Simulation summary

| crystal | symmetry | system | theory | remark | result | lab value |
|---|---|---|---|---|---|---|
| SnNa$_2$MgS$_4$ | No. 82 | fixed MgNa$_2$SnSe$_4$ cell | PET-OMat-S (machine-learned potential) | doubtful: it relaxed to a cell whose proportions differ from the given one's by over 8% | elastic constant C44 15.86 GPa; Poisson's ratio (Hill average) 0.190; longitudinal speed of sound in a polycrystal 3.822 km/s; transverse speed of sound in a polycrystal 2.366 km/s; elastic Debye temperature 247.7 K | - |
| PbMo$_3$Nb$_3$Ge | No. 146 | - | DFT-HSE06 | - | calculated band gap 0.00 eV | - |
| wurtzite AlAs | No. 186 | uniaxially strained by -2% along [0001] | GW (G0W0@PBE) | - | calculated band gap 2.21 eV | unstrained AlAs (cubic, F-43m): band gap = 2.16 eV (indirect) |
| Be3Zn3SeTe5 | P3m1 | - | HSEsol | - | calculated smallest direct gap 1.854 eV; hole mass (harmonic mean over directions) 0.353 m_e | - |
| PNS$_2$Cl$_6$ | No. 71 | - | DFT (LDA) | doubtful | mean electron mass 1.66 electron masses | - |
| ZnKP | No. 187 | - | PET-MAD-S 1.6 (machine-learned potential) | - | elastic constant C44 17.66 GPa; Poisson's ratio (Hill average) 0.213; longitudinal speed of sound in a polycrystal 5.227 km/s; transverse speed of sound in a polycrystal 3.156 km/s; elastic Debye temperature 359.8 K | - |
| VSrF$_6$ | No. 225 | - | DFT-r2SCAN | without LO-TO splitting | top optical phonon 658 cm⁻¹ | - |
| Pd$_3$Si$_4$ | No. 12 | - | DFT-r2SCAN | - | volume 15.8 Å³ per atom | - |